Computed values

With N12, we obtain for a (100)-oriented surface of Rh₂Sb [Pnma, orthorhombic] (5.7 Å thick film) a work function Φ of 4.24 eV.
Calculations on a film, in (0001) orientation, of Li₂NiO₂ (thickness ~10 Å, Ag replacing the outermost Li atoms) with AM05 yield a work function Φ of 4.64 eV.
With PBEsol, we obtain for the (11-20) surface of SrIrCuZn [R3m] (6.4 Å film) a work function Φ of 3.67 eV.
Calculations on a (112̄0)-oriented surface of La₂GaTe [R3̄m, rhombohedral] (10.8 Å thick film) with r2SCAN yield a work function Φ of 2.62 eV.